Computed values

| compound | space group | case | functional | result |
|---|---|---|---|---|
| VNbO4 | C2/m | (110) surface, 7.3 Å film | PBEsol | DOS within ~0.2 eV of E$_{F}$ 0.460 states/eV per atom; spin polarization near the Fermi level 99.85 %; largest on-site spin moment 1.425 Bohr magnetons |
| LaSc2Al3 | P4/mmm | (110) surface, 7.3 Å film | r2SCAN+SOC | DOS within ~0.2 eV of E$_{F}$ 0.962 states/eV per atom |
| RhPd | - | (11-20) film, about 10 Å thick | PBEsol | DOS within ~0.2 eV of E$_{F}$ 1.787 states/eV per atom |
| TaPd(101) surface | P4/mmm, tetragonal | slab thickness = 11.5 Å | mBEEF | DOS within ~0.2 eV of E$_{F}$ 0.971 states/eV per atom |